| Compound | Symmetry | Functional | Result |
|---|---|---|---|
| Na₆MnS₄ | P6₃mc | r2SCAN meta-GGA | hole mass (in the ab plane) 8.0 m_e; hole mass (along c) 9.1 m_e |
| Th2ScNi2 | P4/mbm | r2SCAN meta-GGA | resistivity times mean free path along worst axis 19.2 ×10⁻¹⁶ Ω m² |
| Ag₂RhV₂S₆ | P1̄ | r2SCAN meta-GGA | nearest neighbours (V–S) 2.26 Å; nearest neighbours (Ag–S) 2.36 Å; nearest neighbours (Rh–S) 2.36 Å |
| SbSe | C2/m | r²SCAN+rVV10 | states at the Fermi level 0.075 per eV per atom |
| YAuSnTe₃ | P2₁/m | r²SCAN+rVV10 | nearest neighbours (Au–Te) 2.72 Å; nearest neighbours (Y–Te) 3.02 Å; nearest neighbours (Sn–Te) 3.12 Å |
| C₁₂H₁₆K₂N₁₂O₁₆Zn | C2/m | r²SCAN+rVV10 | hole mass (along b) 7.3 m_e; hole mass (at 8° from a) 12 m_e |
| Rb₂SnS₃ | C2/m | r²SCAN+rVV10 | mean electron mass 0.51 electron masses |
| C6H4F2 | P21/c | HSE06 hybrid DFT | calculated least direct gap 5.46 eV; calculated band gap with spin-orbit coupling 5.46 eV |